DFT results

Task: estimate the r2SCAN result for a (001) slab of V2Pd5 (C2/c, no. 15) (d_slab = 3.5 Å).
Answer: DOS near EF (about ±0.2 eV) 0.753 states/eV per atom, DOS spin polarization near EF 49.70 % and largest on-site spin moment 2.129 μB

Q: What does rVV10 give for a sheet of TaPdNiTe3 (P21/m) (2 layers)?
A: The DOS near EF (about ±0.2 eV) is 0.417 states/eV per atom.

Q: What does HSE06 give for a (001) slab of MgYRh (Pnma, no. 62) (d_slab = 12.7 Å)?
A: The DOS near EF (about ±0.2 eV) is 0.449 states/eV per atom.

Q: What does HSE06 give for the (100) surface of Ba2AuSe (Cmcm) (11.3 Å film) (remark: doubtful)?
A: The DOS near EF (about ±0.2 eV) is 0.449 states/eV per atom.

Task: estimate the HISS result for the (110) surface of WMn2Si (Fm-3m) (6.1 Å film).
Answer: DOS near EF (about ±0.2 eV) 0.256 states/eV per atom, DOS spin polarization near EF -0.43 % and largest on-site spin moment 3.639 μB

Q: What does PBEsol give for Sr2Au (Pnnm, no. 58)?
A: The DOS near EF (about ±0.2 eV) is 0.582 states/eV per atom, the VRH shear modulus G is 9.95 GPa, the Young's modulus (Voigt–Reuss–Hill average) is 26.11 GPa, the Hill-averaged Poisson ratio is 0.312, the isotropic aggregate VP is 2.652 km s⁻¹ and the shear sound speed (polycrystalline) is 1.386 km s⁻¹.

Task: estimate the HSE06 result for a (111) film of Rh3Ga (about 13 Å thick, with Al for the outermost Ga).
Answer: DOS near EF (about ±0.2 eV) 0.624 states/eV per atom

Task: estimate the HSE06 result for PdAuSnSb (P3m1).
Answer: DOS near EF (about ±0.2 eV) 0.329 states/eV per atom and ⟨vF⟩ 10.34 10⁵ m/s

Q: What does PBEsol give for a (100) slab of HfCoGe (Pnma, no. 62) (d_slab = 16.0 Å)?
A: The DOS near EF (about ±0.2 eV) is 0.737 states/eV per atom.

Task: estimate the LDA result for Y4ZnC2Bi (P-6m2, no. 187).
Answer: DOS near EF (about ±0.2 eV) 0.765 states/eV per atom

Q: What does HSE12 give for a (010) slab of La3Ni4Si2 (C2/m, no. 12) (d_slab = 8.0 Å)?
A: The DOS near EF (about ±0.2 eV) is 0.569 states/eV per atom.

Task: estimate the PBEsol result for a (010) slab of IrIn3 (Cmcm, no. 63) (d_slab = 9.6 Å).
Answer: DOS near EF (about ±0.2 eV) 0.518 states/eV per atom

Q: What does r2SCAN give for a (110) slab of MnCoGa (I4mm, no. 107) (d_slab = 10.4 Å)?
A: The DOS near EF (about ±0.2 eV) is 0.282 states/eV per atom, the DOS spin polarization near EF is 52.90 % and the largest on-site spin moment is 3.851 μB.

Task: estimate the HSE06 result for a (100) slab of NiCu (Pnma, no. 62) (d_slab = 3.5 Å).
Answer: DOS near EF (about ±0.2 eV) 0.227 states/eV per atom, DOS spin polarization near EF -15.99 % and largest on-site spin moment 0.938 μB

Q: What does PBEsol give for a (100) slab of Sc5PSe4 (I4/m, no. 87) (d_slab = 8.5 Å)?
A: The DOS near EF (about ±0.2 eV) is 0.511 states/eV per atom.

Task: estimate the LDA result for a (001) film of Au3Ag6In2 (about 10 Å thick (on the ordered crystal's own axes), with Bi for the outermost Ag) (remark: doubtful).
Answer: DOS near EF (about ±0.2 eV) 0.290 states/eV per atom

Task: estimate the mBEEF result for Y2NBi (P4/nmm, no. 129).
Answer: DOS near EF (about ±0.2 eV) 0.068 states/eV per atom

Q: What does r2SCAN give for a (100) slab of MgAgZn2 (I-4m2, no. 119) (d_slab = 6.1 Å)?
A: The DOS near EF (about ±0.2 eV) is 0.373 states/eV per atom.

Q: What does HSE06 give for a (010) slab of Ca3Co4Ga2 (C2/m, no. 12) (d_slab = 6.1 Å)?
A: The DOS near EF (about ±0.2 eV) is 0.232 states/eV per atom, the DOS spin polarization near EF is 84.04 % and the largest on-site spin moment is 1.854 μB.

Q: What does HSE06 give for a (101) slab of TaPt (P4/mmm, no. 123) (d_slab = 9.2 Å)?
A: The DOS near EF (about ±0.2 eV) is 0.608 states/eV per atom.

Q: What does r2SCAN give for NiAg2Zn5 (I4/mmm, no. 139)?
A: The DOS near EF (about ±0.2 eV) is 0.271 states/eV per atom.

Q: What does r2SCAN give for a (0001) film of Cu2Sn3 (about 8 Å thick)?
A: The DOS near EF (about ±0.2 eV) is 0.618 states/eV per atom.

Q: What does HSE06 give for a (10-10) film of Zr6VGa2 (about 13 Å thick, orientation given in the ordered crystal's axes, with tin in place of the outermost gallium)?
A: The DOS near EF (about ±0.2 eV) is 0.776 states/eV per atom.

Q: What does r2SCAN give for a (100) slab of TaV2Co5 (I4/mmm, no. 139) (d_slab = 7.2 Å)?
A: The DOS near EF (about ±0.2 eV) is 1.304 states/eV per atom.